{"formula": "Sr6Pt2Au (11-20)", "sg": "#162", "case": "slab thickness = 14.8 Å", "xc": "HSE06", "remark": "doubtful: it includes the strain energy of another functional's geometry", "E_surf [J/m²]": 0.57}
{"formula": "ZrTaW2C4", "sg": "P-1", "xc": "r2SCAN", "unit-cell parameter a [Å]": 3.149, "lattice constant b [Å]": 5.447, "length of lattice vector c [Å]": 5.521, "density [g/cm3]": 12.78, "average nearest-neighbor distance [Å]": 2.180, "mean Zr–neighbor distance (6 nearest neighbors) [Å]": 2.290}
{"formula": "TaRuSi", "sg": "Pnma", "case": "(010) surface, 7.7 Å film", "xc": "BEEF-vdW", "remark": "doubtful: it includes the strain energy of another functional's geometry", "E_surf [J/m²]": 2.93}
{"formula": "CoNiV4Se8", "sg": "P-1", "xc": "r2SCAN", "remark": "doubtful: the average over energy may be far from the value at the Fermi level itself, and can even change the other way", "DOS near EF (about ±0.4 eV) [states/eV per atom]": 0.701}
{"formula": "Ga10Al6PSe13S2", "sg": "#156", "case": "two solute atoms far from each other", "xc": "LDA", "largest local magnetic moment (spin contribution) [μ_B]": 0.011}
{"formula": "CsRb3Pb4Br12", "sg": "#229", "xc": "SCAN", "me* [m_0]": 0.22}
{"formula": "MgZn2Al2", "sg": "#139", "case": "Ni_Zn center, 1-in-10 replacement", "xc": "HSE06", "ΔE_sub [eV]": -0.86}
{"formula": "Ca2MgS3", "sg": "Immm", "xc": "PBEsol", "orientationally averaged effective hole mass (harmonic average) [m_0]": 0.491, "Hill shear modulus [GPa]": 42.79, "E_Hill [GPa]": 105.4, "ν_VRH": 0.232, "polycrystalline longitudinal sound velocity [km s⁻¹]": 6.768}
{"formula": "Mn4As6S3", "sg": "#160", "case": "Ge_As center (site 2 of 4), 1-in-12 replacement", "xc": "LDA", "remark": "doubtful: it includes the strain energy of another functional's geometry", "ΔE_sub [eV]": 0.19}
{"formula": "TlCuHfS3", "sg": "Cmcm", "case": "(110) surface, 3.5 Å film", "xc": "HSE06", "ionization energy [eV]": 4.97}
{"formula": "kermesite (Sb2OS2)", "case": "free-standing 2D crystal, thickness 1 layer", "xc": "BLYP+D3", "EA [eV]": 2.94}
{"formula": "wolframite-type GaNbO4", "case": "vanadium dopant on a niobium site, 1-in-8 replacement", "xc": "HSE06", "unit-cell parameter a [Å]": 4.586, "lattice constant b [Å]": 5.566, "length of lattice vector c [Å]": 4.914, "average bond length at the dopant site (6 nearest neighbors) [Å]": 1.908, "relative variation of the volume per atom [%]": -0.922}
{"formula": "InGa3N2As2 (11-20)", "sg": "#160", "case": "slab thickness = 5.4 Å", "xc": "LDA", "EA [eV]": 4.74}
{"formula": "La5Ru3Ga2", "sg": "#199", "case": "Pb_Ga center, 1-in-8 replacement", "xc": "PBEsol", "remark": "doubtful", "ΔE_sub [eV]": 0.49}
{"formula": "AlNbCN", "sg": "#156", "case": "Hf_Nb center (next to 1 C and 4 N), 1-in-12 replacement", "xc": "PBEsol", "ΔE_sub [eV]": -0.83}
{"formula": "MgSc5Ir4 (110)", "sg": "#123", "case": "slab thickness = 4.4 Å", "xc": "HISS", "work function φ [eV]": 3.66}